We ran LAK on orthorhombic SrMgSi (Pnma) and found that its atomic volume is 25.3 A^3/atom. When rhombohedral Mg₄ZnS₅ (R3m) is calculated with GW (G₀W₀@r2SCAN), the calculated band-gap energy is 4.47 eV. When hexagonal Ti₃V₂Si₃ (P6₃/mcm) is calculated with r2SCAN, the magnetization M is 0.00 Bohr magnetons per atom. When monoclinic ferrous oxide (FeO) (C2/c) (bands: r2scan) is calculated with constrained RPA (on r2SCAN's bands without spin), the partially screened Coulomb interaction U of the frontier d bands (cRPA) is 5.5 eV, the cRPA Hund's coupling J for the frontier d bands is 0.58 eV and the cRPA U/W ratio of the frontier d bands is 1.05. We ran r2SCAN on cubic Sr₃Ni₄In₄ (I4̄3m) and found that its atomic volume is 22.5 A^3/atom. We ran r2SCAN+rVV10 on Nd2Ti3O8Cl2 (Pbcn) and found that its bulk modulus is 99 GPa. When orthorhombic HfMoAl (Amm2) is calculated with r2SCAN, the mass per unit volume is 9.55 g/cc, the signed distance to the hull of all other phases (positive above) is 11 meV/atom, the cohesive energy (E_coh) is 5.57 eV/atom and the total density of states (TDOS) at E_F is 0.77 per eV per atom. When monoclinic LiSnF₅ (C2/c) is calculated with r2SCAN, the magnetization M is 0.00 Bohr magnetons per atom. When trigonal calcium hydrogen sulfide (Ca(SH)₂) (P3̄m1) is calculated with r2SCAN, the magnetization M is 0.00 Bohr magnetons per atom. We ran the RPA on formation and cohesion (on r2SCAN's orbitals) on orthorhombic monoammine lithium borohydride (Li(NH₃)BH₄) (P2₁2₁2₁) and found that its energy of formation from the elements within the RPA is -0.345 eV/atom and its RPA cohesive energy is 3.15 eV/atom. We ran PBEsol on rhombohedral AgTi₃Se₆ (R3̄) and found that its ΔE_f is -1.00 eV/atom. We ran r2SCAN+rVV10 on antiperovskite Ba3SnO (Pm-3m) and found that its magnetization M is 0.00 Bohr magnetons per atom. When CoNiGa2 (Fm-3m) is calculated with r2SCAN, the max. atomic moment is 1.18 Bohr magnetons, the saturation magnetization is 0.33 T, the absolute spin polarisation at the Fermi level is 23 % and the lowest energy among non-FM spin configurations, referenced to FM is 35 meV per magnetic atom. When orthorhombic TaRu₂ (Pnma) is calculated with r2SCAN, the ΔE_f is -0.32 eV/atom. When orthorhombic Cs₃NaPb₄ (Cmcm) is calculated with HSEsol, the ΔE_f is -0.31 eV/atom. Measurements on In2O3 (phase not stated) find a Young's modulus of 160.03 GPa (film, 298 K, crystallised by plasma bombardment at -800 V bias, on glass, 30 nm indentation depth, nanoindentation). When rh-indium sesquioxide is calculated with r2SCAN+rVV10, the modulus of elasticity in shear is 69 GPa and the E-modulus is 183 GPa.